DFT results

Within rev-vdW-DF2, an ordered monolayer of the alcohol C12H26O (R-OH → RO* + H*, R = dodecyl, H* on a surface anion) on TiO2 (anatase, (101) surface, no adsorbates) (molecules packed at 3.45 per nm², 2 to a cell) (remark: this kind of calculation missed its lab check; such tilts were far too large; protons moved, so the layer isn't quite the equation's product) is found to have a mean polar angle of the tail axes w.r.t. the surface normal of 51.5 degrees.

Within rev-vdW-DF2, an ordered monolayer of the thiol C12H26S (R-SH → RS* + ½ H2, R = dodecyl) on clean Cu(111) (molecules packed at 5.21 per nm², 2 to a cell) (remark: this kind of calculation missed its lab check; without the metal adatoms that real thiolates bind; such tilts were far too large) is found to have a mean polar angle of the tail axes w.r.t. the surface normal of 32 degrees.

Within rev-vdW-DF2, an ordered monolayer of the aminosilane C15H35NSi (O-H* + R-SiMe2(NMe2) → O-SiMe2R* + HNMe2, R = undecyl) on hydroxylated α-Al2O3(0001), with 15.3 bridging OH per nm² (2.56 molecules per nm², 2 per cell) (remark: this kind of calculation missed its lab check; such tilts were far too large) is found to have a mean polar angle of the tail axes w.r.t. the surface normal of 58 degrees.